First-principles data

## B20 RhSn, (001) facet, 5.1 Å film
LDA results
density of electronic states g(E) within roughly 0.2 eV on either side of the Fermi level: 0.563 states/eV per atom

## WMo (Cmmm), (010) surface, 9.0 Å film
PBE results
density of electronic states g(E) within roughly 0.2 eV on either side of the Fermi level: 0.854 states/eV per atom

## orthorhombic TiNiSi, (100) facet, 12.3 Å film
PBEsol results
density of electronic states g(E) within roughly 0.2 eV on either side of the Fermi level: 0.606 states/eV per atom

## SrAg2 (Imma, orthorhombic), (110) facet, 10.1 Å film
PBE results
density of electronic states g(E) within roughly 0.2 eV on either side of the Fermi level: 0.448 states/eV per atom

## Ta3B4 (Immm), (010) surface, 4.9 Å film
PBEsol results
density of electronic states g(E) within roughly 0.2 eV on either side of the Fermi level: 0.692 states/eV per atom

## YNbSi4 (Amm2, orthorhombic), (010) facet, 7.3 Å film
RPBE results
density of electronic states g(E) within roughly 0.2 eV on either side of the Fermi level: 0.585 states/eV per atom

## MoPt2-type VPt2 (Immm)
PBEsol results
density of electronic states g(E) within roughly 0.2 eV on either side of the Fermi level: 0.712 states/eV per atom
mean Fermi velocity ⟨v_F⟩: 4.500 10⁵ m/s

## TaSnSe4 (P2/m, monoclinic)
PBE+D3(BJ) results
density of electronic states g(E) within roughly 0.2 eV on either side of the Fermi level: 0.424 states/eV per atom

## AlB2-type CrB2 (P6/mmm), (11-20) surface, 7.4 Å film
PBE results
density of electronic states g(E) within roughly 0.2 eV on either side of the Fermi level: 0.585 states/eV per atom
degree of spin polarisation around E_F: -10.18 %
maximum spin magnetic moment on a single atom: 0.611 μ_B

## Li3Al2 (R-3m, rhombohedral), (10-11) facet, 11.1 Å film
r²SCAN+D3(BJ) results
density of electronic states g(E) within roughly 0.2 eV on either side of the Fermi level: 0.280 states/eV per atom

## CuBiOTe (P4/nmm, tetragonal), (100) facet, 4.1 Å film
PBE results
density of electronic states g(E) within roughly 0.2 eV on either side of the Fermi level: 0.138 states/eV per atom

## ZrRuNiSi2 (I-4m2)
PBE results
density of electronic states g(E) within roughly 0.2 eV on either side of the Fermi level: 0.490 states/eV per atom
Hill shear modulus: 93.81 GPa
E_VRH: 240.4 GPa
C11: 282.9 GPa
C12: 133.6 GPa
C13: 124.2 GPa